Calculated properties

When Pd5Ni7Ti2Sc2 [I-42m] is calculated with r2SCAN, the lattice parameter a is 5.316 angstrom, the c is 15.14 angstrom, the crystallographic density Dx is 8.763 g/cm^3, the mean nearest-neighbour (NN) spacing is 2.626 angstrom, the min. Ni–1NN distance is 2.609 angstrom and the longest Ni–X distance (X = first-shell neighbor) is 2.728 angstrom.
When ScMn2Al5 [I4/mmm] is calculated with r2SCAN, the volume is 15.4 Å3/atom.
When ordered ZrS0.25Se1.5Te0.25 [P3m1] is calculated with r2SCAN+D3(BJ), the elastic constant C33 is 38.18 GPa, the elastic constant C44 is 11.00 GPa and the Poisson's ratio (Voigt–Reuss–Hill average) is 0.221.
We ran r2SCAN on SnAlCuSe4 [Imma] and found that its formation enthalpy is -0.60 eV per atom.
We ran SevenNet-0 (machine-learned potential) on wolframite-type magnesium tungstate [P2/c] (ε_biax = +1% in the (001) plane, all other strains zero) and found that its energy relative to the unstrained structure is 1.904 meV per atom and its mean biaxial stress (tension positive) is 2.597 GPa.
We ran PBEsol on Pd6ZnHf [P4/mmm] and found that its calculated electronic band gap is 0.00 eV.
We ran WC on SrHOF [P63mc] and found that its CBM effective mass is 0.48 m_0.
We ran r2SCAN on ordered In0.875Al0.125Sb [Pmm2] (under uniaxial strain of -4.5% in the [001] direction) (remark: doubtful: the cells may differ in a second way, such as a distortion that only some of them made, so their differences needn't come from the stated change) and found that its volume is 27.2 Å3/atom.
When CdPb4S5 [I4] is calculated with PET-OMAD-S (machine-learned potential), the elastic constant C44 is 12.38 GPa, the Poisson's ratio (Voigt–Reuss–Hill average) is 0.316, the polycrystalline longitudinal sound velocity is 3.294 km/s, the aggregate shear-wave velocity VS is 1.708 km/s and the θD from elastic constants is 195.8 K.
We ran BLYP on In4AuIrBa2 [Amm2] (remark: doubtful: it includes the strain energy of another functional's geometry) and found that its formation enthalpy is -0.46 eV per atom.
We ran LAK on AlLiSiGeO6 [P2] (ε_biax = +1% in the (010) plane, all other strains zero) and found that its CBM effective mass is 0.50 m_0.
When Ni2CoTa [Amm2] (biaxial ε∥ = +3%, (001) plane) is calculated with r2SCAN, the DOS within ~0.2 eV of EF is 0.448 states/eV per atom, the energy relative to the unstrained structure is 27.68 meV per atom and the mean biaxial stress (tension positive) is 11.90 GPa.
We ran PBEsol on Ir2MnGa [P4/mmm] and found that its formation enthalpy is -0.30 eV per atom.
We ran PET-MAD-S 1.6 (machine-learned potential) on PdNb5TiTa [Immm] and found that its isotropic shear modulus μ (Hill approximation) is 40.61 GPa, its isotropic Young's modulus in the Voigt–Reuss–Hill (VRH) scheme is 111.2 GPa, its Poisson's ratio (Voigt–Reuss–Hill average) is 0.369, its polycrystalline longitudinal sound velocity is 4.540 km/s, its aggregate shear-wave velocity VS is 2.066 km/s and its θD from elastic constants is 267.3 K.
When Al4Co5Si [P4/mmm] is calculated with HSE06, the DOS within ~0.2 eV of EF is 0.220 states/eV per atom and the highest spin magnetic moment among all atomic sites is 0.970 Bohr magnetons.
We ran PBEsol on GaCuDy2 [P4/mmm] (under uniaxial strain of -0.75% in the [001] direction) (remark: not the ground state) and found that its volume is 21.0 Å3/atom.
We ran r2SCAN+D3(BJ) on Sb2Te3 [P-3m1] (+1% uniaxial strain along [1-100]) and found that its energy relative to the unstrained structure is 0.569 meV per atom and its longitudinal stress in uniaxial tension (+) or compression (−) is 0.568 GPa.
We ran PET-MAD-S 1.6 (machine-learned potential) on Zn4Be3Se3Te4 [R3m] and found that its formation enthalpy is -0.66 eV per atom.
When WCa2SrN4 [Pmn21] is calculated with r2SCAN, the formation enthalpy is -1.26 eV per atom.
We ran BLYP on ordered Sc0.6In0.4N [Immm] (biaxial ε∥ = +3%, (100) plane) and found that its calculated electronic band gap is 0.84 eV.
When Er2CF2 [P-3m1] is calculated with SevenNet-0 (machine-learned potential) (remark: doubtful: it relaxed to a cell whose proportions differ from the given one's by over 8%), the isotropic shear modulus μ (Hill approximation) is 43.74 GPa, the isotropic Young's modulus in the Voigt–Reuss–Hill (VRH) scheme is 111.8 GPa, the elastic constant C11 is 207.1 GPa, the elastic constant C12 is 103.3 GPa, the elastic constant C13 is 57.45 GPa and the elastic constant C33 is 67.17 GPa.
We ran r2SCAN+rVV10 on CO2 [Pbcn] (at 3 GPa) and found that its calculated electronic band gap is 7.40 eV.
When Cu3AsTe4 [I-42m] (+4.5% shear strain between [110] and [001]) is calculated with PET-OMat-S (machine-learned potential), the energy relative to the unstrained structure is 3.494 meV per atom and the τ is 0.896 GPa.
We ran PBEsol on VMgBr6 [R-3] (biaxial ε∥ = +3%, (0001) plane) and found that its magnetic moment is 0.12 μB per atom.